DFT results

r2SCAN predicts that tetragonal In2CS (space group P-4m2) has a density of 5.474 g/cm³, a mean distance to the nearest neighbour of 2.300 Å, a lattice constant a of 3.827 Å, a lattice constant c of 5.668 Å and a mean distance from the In site to its 2 nearest neighbours of 2.204 Å. PBEsol gives orthorhombic KInS (space group Cmcm) a density of 3.670 g/cm³, a mean distance to the nearest neighbour of 2.799 Å, a lattice constant a of 3.804 Å, a lattice constant b of 17.16 Å, a lattice constant c of 5.158 Å and a mean distance from the S site to its 2 nearest neighbours of 2.608 Å. r2SCAN gives monoclinic Cu2CdSnS3Se (space group Cm) (Cm order with 50% unlike pairs) a density of 4.986 g/cm³, a mean distance to the nearest neighbour of 2.348 Å, a lattice constant a of 11.16 Å, a lattice constant b of 8.021 Å, a lattice constant c of 7.934 Å and a β of the conventional cell of 90.33 °. PBEsol predicts that monoclinic MgLaZn2In (space group C2) has a density of 6.177 g/cm³, a mean distance to the nearest neighbour of 2.719 Å, a lattice constant a of 6.236 Å, a lattice constant b of 18.67 Å, a lattice constant c of 6.455 Å and a β of the conventional cell of 118.7 °. r2SCAN predicts that orthorhombic Li3La3Pd2PtSi3 (space group Imm2) has a density of 6.735 g/cm³, a mean distance to the nearest neighbour of 2.730 Å, a lattice constant a of 4.550 Å, a lattice constant b of 14.96 Å, a lattice constant c of 6.735 Å and a mean distance from the La site to its 8 nearest neighbours of 2.930 Å. r2SCAN gives orthorhombic Ta5VCoSb (space group Pmm2) a density of 13.96 g/cm³, a mean distance to the nearest neighbour of 2.585 Å, a lattice constant a of 5.122 Å, a lattice constant b of 5.182 Å, a lattice constant c of 5.094 Å and a mean distance from the Co site to its 12 nearest neighbours of 2.856 Å. Experiment gives unstrained PbO2 (plattnerite, P42/mnm) a density of 9.42 g/cm³ (natural mineral). r2SCAN gives pyrite-type PbO2 (space group Pa-3) (+1% biaxial strain in the (001) plane) a density of 10.12 g/cm³, a mean distance to the nearest neighbour of 2.187 Å, a shortest distance from Pb to its first shell of neighbours of 2.187 Å, a longest distance from Pb to its first shell of neighbours of 2.214 Å and a strain normal to the (001) plane of -1.076 %. r2SCAN gives monoclinic Ta2V2CrRh (space group Cm) a density of 11.70 g/cm³, a mean distance to the nearest neighbour of 2.611 Å, a lattice constant a of 8.647 Å, a lattice constant b of 8.666 Å, a lattice constant c of 5.165 Å and a β of the conventional cell of 114.8 °.